Simulation summary

| compound | symmetry | functional | E<sub>f</sub> [eV atom⁻¹] |
|---|---|---|---|
| HfZrGa | P6<sub>3</sub>/mmc | GGA-PBEsol | -0.42 |
| BaCd<sub>2</sub>Tl<sub>2</sub> | I4/mmm | r²SCAN | -0.33 |
| Li<sub>2</sub>IrPd | Pmm2 | r²SCAN | -0.28 |
| YAgHg | Pmmm | r2SCAN+rVV10 | -0.42 |